{"formula": "a Σ5(310) grain boundary in Ir with S in hole 1 and N for its roomy atom, in a 2-fold cell", "xc": "PET-MAD (a learned potential)", "segregation energy per defect [eV]": -1.19, "excess volume [Å]": 0.885}
{"formula": "boron diffusion via Si⁰–Si²⁺–O in Si(001)/SiO2 interface model A (entry 34, d(Si–Si) = 2.38 Å, ∠Si–O–Si = 142°)", "xc": "HSE06 (CP2K, on relaxed structures, arrangements: 3)", "energy change in the hop [eV]": -0.480}
{"formula": "sample 3 of the interface between amorphous Ti0.50(Si,Ge)0.50 and the underlying Si0.5Ge0.5 with Ga-for-Ge substitution in the film (site 13, adjacent to 8 Ti and 1 Si)", "xc": "HSE06 + spin-orbit coupling", "segregation energy from the bulk [eV]": -0.31, "shift of the electron barrier [eV]": -0.013}
{"formula": "O→Si⁴⁺→CH2 hop of P around site 36 in Si(111)/SiO2 interface model A (CH2 on the O site, Si-O-Si bond angles of 159° and 132°)", "xc": "PET-MAD (a learned potential)", "energy change in the hop [eV]": -0.220}
{"formula": "silicon diffusion from Si²⁺ via O to substitutional C on the Si³⁺ site in model D of the Si(110)/SiO2 interface (across-type hop 12, ∠Si–O–Si = 134°)", "xc": "HSE06 (VASP, on a learned potential's structure, mesh: 2)", "formation energy relative to the atom in crystalline Si [eV]": 2.52}
{"formula": "P at film void site 1 (neighbors Ti ×1, Ge ×2, Si ×4) in a-Ti0.50(Si,Ge)0.50/Si0.5Ge0.5 contact stack sample #14", "xc": "r²SCAN (VASP, relaxed, force limit: 0.01)", "segregation energy from the bulk [eV]": 1.02, "shift of the electron barrier [eV]": 0.015, "volume added by the dopant [Å³]": 11.4}
{"formula": "Te hopping along As(for O)-Si⁴⁺-CH2(for O) in amorphous SiO2, model C (around 80: Si-O-Si 138° and 139°)", "xc": "HSE", "formation energy relative to the atom in crystalline Si [eV]": -0.75}
{"formula": "a Σ5(310) grain boundary in Cu with C in hole 1 and C for its tight atom", "xc": "PET-MAD (a learned potential)", "segregation energy per defect [eV]": -0.33, "boundary energy [J/m²]": 0.42, "excess volume [Å]": 0.678}